HSE06 on r2SCAN+rVV10 geometries run on In2S3 monolayer in the α-In2Se3 structural family, at -1% biaxial strain, in a form with sixfold metals and the middle anion centred (AbCaB), on the polar form's lattice (remark: not checked against measurements) finished: energy relative to the polar form = 86.25 meV per 5-atom cell
LDA run on an α-In2Se3-type monolayer of In2Se3, at +4% biaxial strain, in a form with sixfold metals and the middle anion centred (AbCaB), on the polar form's lattice (remark: not checked against measurements) finished: energy relative to the polar form = 201.98 meV per 5-atom cell